Simulation summary

We ran r²SCAN on trigonal TaTi<sub>2</sub>C<sub>2</sub>N(10-10) surface (space group P-3m1, No. 164) (thickness t = 8.0 Å) and found that its workfunction is 4.14 eV. We ran MACE-MPA-0 (machine-learned potential) on cubic TiCu<sub>2</sub>Ga intermetallic (space group Fm-3m, No. 225) and found that its cell volume per atom is 13.7 Å^3/atom.